Simulation summary

formula; space group; case; experiment; method; remark; result
AgAlTe2 (silver aluminum telluride); R-3m; -; -; PET-OMAD-S (machine-learned potential); -; formation energy -0.21 eV/atom
CrBaSb2; I4/mmm; under 3 GPa; -; WC; -; "density of states within about 0.2 eV of the Fermi level 0.688 states/eV per atom; largest spin moment on one atom 3.378 μB"
CuLaSTe; P2_1/c; -; -; r2SCAN meta-GGA; -; "shortest distance from La to its first shell of neighbours 2.881 Å; longest distance from La to its first shell of neighbours 3.663 Å"
Ti3CN2; Immm; -1.6% biaxial strain in the (001) plane; -; GFN1-xTB (tight binding); -; "energy relative to the unstrained cell 6.500 meV/atom; mean in-plane stress, positive in tension -7.198 GPa"
TiNbCAl; R3m; -; -; DFT-LDA; -; "density of states within about 0.2 eV of the Fermi level 0.299 states/eV per atom; mean Fermi velocity 3.242 10⁵ m/s"
Ge5SnN8; I-4; -; -; optB88-vdW; doubtful; hole mass (harmonic mean over directions) 1.647 m_e
ordered Ta0.5Nb0.5P; Imm2; -; -; DFT-LDA; -; formation energy -1.07 eV/atom
ordered RbCaAs0.5Sb0.5; P4mm; +0.5% (001) biaxial strain; -; DFT (PBEsol); -; "energy relative to the unstrained cell 0.166 meV/atom; mean in-plane stress, positive in tension 0.173 GPa"
Co3Ag3Sn2; Pmm2; -; -; PET-OMat-S (machine-learned potential); -; formation energy 0.23 eV/atom
AlGa2P3; C222; +3% (010) biaxial strain; -; PET-OMAD-S (machine-learned potential); -; "energy relative to the unstrained cell 12.78 meV/atom; mean in-plane stress, positive in tension 3.295 GPa"
RuZrPbSrO6; Pmmm; -; -; DFT (PBEsol); -; density of states within about 0.2 eV of the Fermi level 0.452 states/eV per atom
EuMg5SrSi3; P4mm; -; -; PBE+U; -; volume 23.9 Å³/atom
fcc molybdenum; -; -; Mo (bcc, Im-3m): density = 10.22 g/cm³ (293 K); DFT (PBEsol); -; "density 10.25 g/cm³; mean distance to the nearest neighbour 2.802 Å; lattice constant a 3.962 Å; mean distance from the Mo site to its 12 nearest neighbours 2.802 Å"
HfS2O6; Pa-3; -; -; MACE-MPA-0 (machine-learned potential); -; "shear modulus (Hill average) 18.89 GPa; Young's modulus (Hill average) 50.99 GPa; elastic constant C11 72.13 GPa; elastic constant C12 48.59 GPa; elastic constant C44 25.94 GPa"
MgFeClBr3; -; sheet, +2% uniaxial strain in its plane, at right angles to a shortest lattice vector; -; DFT (PBEsol); -; net magnetic moment 0.67 μB/atom
ordered WSe1.5Te0.5; Imm2; -3.6% (010) biaxial strain; -; PBE+D3(BJ); doubtful; mean electron effective mass 0.35 m_e